Simulation summary

Q: What does LAK on r²SCAN geometries give for an O atom (bonded to 1 In and 3 Zn; 3.26 Å from the defect) at an O vacancy holding one H (charge -1; as H on metal; the missing O was bonded to 1 In and 3 Zn; nearest metals Zn at 1.5 Å, Zn at 1.8 Å, In at 2.0 Å, Zn at 2.5 Å and Zn at 3.1 Å) in amorphous ternary oxide containing indium and zinc in a mole ratio of 1 to 3 (remark: such values missed their lab check; a learned potential made the glass; it may ionize in a larger cell; metals trap two of the electrons, and in HSE06 such forms are almost never as stable as charge +1; the sign means little, as η is near 1)?
A: The quadrupole coupling C_Q of ¹⁷O is 2.97 MHz.

Task: estimate the r2SCAN result for an O atom (bonded to 1 In, 1 Ga and 1 Zn; 3.28 Å from the defect) at an O vacancy (charge +2; the missing O was bonded to 1 In and 3 Zn; nearest metals In at 2.0 Å, Zn at 2.0 Å, Zn at 2.3 Å, Zn at 3.1 Å and Zn at 3.2 Å) in amorphous InGaZnO₄ with a low mass density of 4.75 g cm⁻³ (remark: such values missed their lab check; a learned potential made the glass).
Answer: quadrupole coupling C_Q of ¹⁷O 4.34 MHz and field-gradient asymmetry η 0.65

Task: estimate the LAK on r²SCAN geometries result for an O atom (bonded to 3 In and 1 Zn; 2.83 Å from the defect) at an O vacancy holding one H (charge +1; as H on metal; the missing O was bonded to 4 In; nearest metals In at 2.1 Å, In at 2.2 Å, In at 2.3 Å, In at 2.6 Å and In at 3.5 Å) in amorphous InGaZnO_x (In/Ga/Zn molar ratio 10/1/1) (remark: such values missed their lab check; a learned potential made the glass).
Answer: quadrupole coupling C_Q of ¹⁷O -2.57 MHz

Task: estimate the HSE06 on r²SCAN geometries result for an O atom (bonded to 2 Ga and 1 Zn; to 2 Ga and 2 Zn without the defect; 2.89 Å from the defect) at an O vacancy holding one H (charge -1; as H on metal; the missing O was bonded to 2 Ga and 1 Zn; nearest metals Ga at 1.3 Å, Ga at 2.0 Å, Zn at 2.1 Å, Ga at 3.1 Å and Ga at 3.3 Å) in amorphous ternary oxide containing gallium and zinc in a mole ratio of 2 to 1 (remark: such values missed their lab check; a learned potential made the glass; metals trap two of the electrons, and in HSE06 such forms are almost never as stable as charge +1; the sign means little, as η is near 1).
Answer: quadrupole coupling C_Q of ¹⁷O 4.45 MHz

Task: estimate the HSE06 on r²SCAN geometries result for an O atom (of a hydroxyl; neighbours Ga at 1.83 Å (which has 4 O), Ga at 2.16 Å (4 O); H at 0.976 Å; 0.98 Å from the defect) at an O vacancy holding two H (charge +2; as one H on metal and a hydroxyl; the missing O was bonded to 3 Ga; nearest metals Ga at 2.0 Å, Ga at 2.2 Å, Ga at 2.6 Å, Ga at 3.2 Å and Ga at 3.4 Å) in amorphous ternary oxide containing indium and gallium in a mole ratio of 1 to 5 (remark: such values missed their lab check; a learned potential made the glass; the sign means little, as η is near 1).
Answer: quadrupole coupling C_Q of ¹⁷O 7.05 MHz and field-gradient asymmetry η 0.78

Q: What does HSE06 on r²SCAN geometries give for an O atom (bonded to 1 In, 1 Ga and 2 Zn at 1.81 to 2.17 Å) in amorphous InGaZnO_x (In/Ga/Zn molar ratio 4/1/1) (defect-free, quenched sample 2) (remark: such values missed their lab check; a learned potential made the glass)?
A: The quadrupole coupling C_Q of ¹⁷O is 3.24 MHz.

Q: What does LAK on r²SCAN geometries give for an O atom (bonded to 2 In and 1 Ga; 2.85 Å from the defect) at an O vacancy holding one H (charge +1; as H on metal; the missing O was bonded to 2 In and 1 Ga; nearest metals Ga at 1.6 Å, In at 2.1 Å, In at 2.9 Å, In at 3.1 Å and Ga at 3.2 Å) in amorphous InGaZnO_x (In/Ga/Zn molar ratio 4/2/3) (remark: such values missed their lab check; a learned potential made the glass)?
A: The quadrupole coupling C_Q of ¹⁷O is 3.96 MHz.

Q: What does r²SCAN with semicore states give for an O atom (bonded to 2 In and 2 Ga at 1.92 to 2.36 Å) in amorphous InGaZnO_x (In/Ga/Zn molar ratio 2/3/1) (defect-free, quenched sample 1) (remark: such values missed their lab check; a learned potential made the glass)?
A: The quadrupole coupling C_Q of ¹⁷O is 2.45 MHz.

Task: estimate the LAK on r²SCAN geometries result for an O atom (bonded to 3 In and 1 Zn; 3.07 Å from the defect) (the highest in coupling of 3 such) at interstitial H (charge -1; as a hydroxyl; nearest metals Zn at 2.3 Å, Zn at 2.5 Å, In at 2.6 Å, In at 2.6 Å and In at 2.9 Å) in amorphous InGaZnO_x (In/Ga/Zn molar ratio 3/1/2) (remark: such values missed their lab check; a learned potential made the glass; it may ionize in a larger cell; metals trap two of the electrons, and in HSE06 such forms are almost never as stable as charge +1).
Answer: quadrupole coupling C_Q of ¹⁷O 4.10 MHz

Q: What does LAK on r²SCAN geometries give for an O atom (bonded to 1 In and 2 Ga at 1.80 to 2.17 Å) (the higher in coupling of 2 such) in amorphous In-Ga-Zn oxide (In:Ga:Zn = 2:2:1) (defect-free, quenched sample 3) (remark: such values missed their lab check; a learned potential made the glass)?
A: The quadrupole coupling C_Q of ¹⁷O is 4.68 MHz.

Task: estimate the r2SCAN result for an O atom (bonded to 1 In, 1 Ga and 1 Zn; 2.75 Å from the defect) at an O vacancy holding two H (charge +2; as one H on metal and a hydroxyl; the missing O was bonded to 2 Ga and 1 Zn; nearest metals Ga at 1.9 Å, Ga at 2.0 Å, Zn at 2.9 Å, Ga at 3.3 Å and Ga at 3.3 Å) in amorphous In-Ga-Zn oxide (In:Ga:Zn = 1:3:2) (remark: such values missed their lab check; a learned potential made the glass).
Answer: quadrupole coupling C_Q of ¹⁷O 5.14 MHz and field-gradient asymmetry η 0.37

Q: What does r2SCAN give for an O atom (of a hydroxyl; neighbours Ga at 1.91 Å (which has 5 O), Zn at 1.97 Å (3 O); H at 0.970 Å; 0.97 Å from the defect) at interstitial H (charge -1; as a hydroxyl; nearest metals Ga at 2.4 Å, Zn at 2.4 Å, Zn at 2.7 Å, Zn at 3.1 Å and Zn at 3.2 Å) in amorphous Ga-Zn oxide (Ga:Zn = 1:1) (remark: such values missed their lab check; a learned potential made the glass; metals trap two of the electrons, and in HSE06 such forms are almost never as stable as charge +1; includes a lasting rearrangement of the glass; the sign means little, as η is near 1)?
A: The quadrupole coupling C_Q of ¹⁷O is 7.00 MHz and the field-gradient asymmetry η is 0.86.

Task: estimate the LAK on r²SCAN geometries result for an O atom (bonded to 3 In and 1 Zn; 3.29 Å from the defect) at an O vacancy (charge +2; the missing O was bonded to 4 In; nearest metals In at 2.1 Å, In at 2.2 Å, In at 2.3 Å, In at 2.3 Å and In at 3.4 Å) in amorphous ternary oxide containing indium and zinc in a mole ratio of 5 to 1 (remark: such values missed their lab check; a learned potential made the glass; includes a lasting rearrangement of the glass; the sign means little, as η is near 1).
Answer: quadrupole coupling C_Q of ¹⁷O -0.80 MHz

Q: What does LAK on r²SCAN geometries give for an O atom (bonded to 2 Ga and 2 Zn; 2.90 Å from the defect) at an O vacancy (charge 0; the missing O was bonded to 1 Ga and 2 Zn; nearest metals Ga at 1.6 Å, Zn at 1.6 Å, Zn at 2.8 Å, Zn at 3.0 Å and Zn at 3.3 Å) in amorphous InGaZnO_x (In/Ga/Zn molar ratio 2/1/1) (remark: such values missed their lab check; a learned potential made the glass)?
A: The quadrupole coupling C_Q of ¹⁷O is -2.24 MHz.

Q: What does LAK on r²SCAN geometries give for an O atom (bonded to 2 Ga and 1 Zn; 3.20 Å from the defect) at interstitial H (charge -1; as H on metal; nearest metals Ga at 1.6 Å, In at 2.4 Å, Zn at 2.9 Å, Ga at 2.9 Å and Ga at 3.0 Å) in amorphous InGaZnO_x (In/Ga/Zn molar ratio 1/3/6) (remark: such values missed their lab check; a learned potential made the glass; usually not the lowest form at this charge)?
A: The quadrupole coupling C_Q of ¹⁷O is 4.63 MHz.

Task: estimate the r2SCAN result for an O atom (bonded to 3 Ga; 3.24 Å from the defect) at an O vacancy (charge 0; the missing O was bonded to 3 Ga; nearest metals Ga at 1.5 Å, Ga at 1.7 Å, Ga at 2.2 Å, Ga at 3.3 Å and Ga at 3.5 Å) in am-Ga₂O₃ (remark: such values missed their lab check; a learned potential made the glass).
Answer: quadrupole coupling C_Q of ¹⁷O 6.54 MHz and field-gradient asymmetry η 0.19

Q: What does HSE06 on r²SCAN geometries give for an O atom (bonded to 3 In and 1 Zn; 3.02 Å from the defect) at an O vacancy (charge +2; the missing O was bonded to 3 In and 1 Zn; nearest metals Zn at 1.9 Å, In at 2.1 Å, In at 2.4 Å, In at 2.9 Å and In at 3.3 Å) in amorphous ternary oxide containing indium and zinc in a mole ratio of 2 to 1 (remark: such values missed their lab check; a learned potential made the glass; includes a lasting rearrangement of the glass; the sign means little, as η is near 1)?
A: The quadrupole coupling C_Q of ¹⁷O is 3.25 MHz.

Q: What does r2SCAN give for an O atom (bonded to 2 In and 2 Zn at 1.93 to 2.26 Å) in amorphous InGaZnO_x (In/Ga/Zn molar ratio 5/1/3) (defect-free, quenched sample 4) (remark: such values missed their lab check; a learned potential made the glass)?
A: The quadrupole coupling C_Q of ¹⁷O is -1.93 MHz and the field-gradient asymmetry η is 0.76.

Task: estimate the r2SCAN result for an O atom (bonded to 1 In and 3 Zn; 2.91 Å from the defect) at an O vacancy holding one H (charge +1; as H on metal; the missing O was bonded to 2 In and 2 Zn; nearest metals In at 1.9 Å, Zn at 2.5 Å, In at 2.6 Å, Zn at 3.0 Å and Zn at 3.4 Å) in amorphous InGaZnO_x (In/Ga/Zn molar ratio 1/1/2) (remark: such values missed their lab check; a learned potential made the glass).
Answer: quadrupole coupling C_Q of ¹⁷O -4.05 MHz and field-gradient asymmetry η 0.16

Task: estimate the r2SCAN result for an O atom (bonded to 2 Ga and 2 Zn; 2.91 Å from the defect) at an O vacancy (charge 0; the missing O was bonded to 3 Ga; nearest metals Ga at 1.5 Å, Ga at 1.7 Å, Ga at 2.3 Å, Ga at 3.1 Å and Zn at 3.1 Å) in amorphous InGaZnO_x (In/Ga/Zn molar ratio 1/4/1) (remark: such values missed their lab check; a learned potential made the glass).
Answer: quadrupole coupling C_Q of ¹⁷O -2.69 MHz and field-gradient asymmetry η 0.31

Task: estimate the HSE06 on r²SCAN geometries result for an O atom (bonded to 2 In, 1 Ga and 1 Zn; 3.89 Å from the defect) at interstitial H (charge +1; as a hydroxyl; nearest metals Ga at 2.4 Å, In at 2.6 Å, In at 2.7 Å, In at 2.9 Å and In at 3.0 Å) in amorphous InGaZnO_x (In/Ga/Zn molar ratio 1/2/1) (remark: such values missed their lab check; a learned potential made the glass).
Answer: quadrupole coupling C_Q of ¹⁷O 1.31 MHz

Q: What does HSE06 on r²SCAN geometries give for an O atom (bonded to 3 Ga at 1.85 to 1.99 Å) in amorphous ternary oxide containing gallium and zinc in a mole ratio of 5 to 1 (defect-free, quenched sample 2) (remark: such values missed their lab check; a learned potential made the glass)?
A: The quadrupole coupling C_Q of ¹⁷O is 5.43 MHz.

Q: What does LAK on r²SCAN geometries give for an O atom (bonded to 3 In; to 4 In without the defect; 3.10 Å from the defect) at an O vacancy (charge 0; the missing O was bonded to 4 In; nearest metals In at 1.8 Å, In at 2.2 Å, In at 2.9 Å, In at 3.0 Å and In at 3.1 Å) in am-In₂O₃ (remark: such values missed their lab check; a learned potential made the glass; it may ionize in a larger cell; includes a lasting rearrangement of the glass)?
A: The quadrupole coupling C_Q of ¹⁷O is 4.70 MHz.

Task: estimate the HSE06 on r²SCAN geometries result for an O atom (bonded to 1 In, 1 Ga and 1 Zn; 3.27 Å from the defect) at interstitial H (charge -1; as a hydroxyl; nearest metals Ga at 2.4 Å, Zn at 2.7 Å, Ga at 2.8 Å, Zn at 2.8 Å and Zn at 3.0 Å) in amorphous InGaZnO_x (In/Ga/Zn molar ratio 3/1/1) (remark: such values missed their lab check; a learned potential made the glass; it may ionize in a larger cell; metals trap two of the electrons, and in HSE06 such forms are almost never as stable as charge +1; includes a lasting rearrangement of the glass).
Answer: quadrupole coupling C_Q of ¹⁷O 5.73 MHz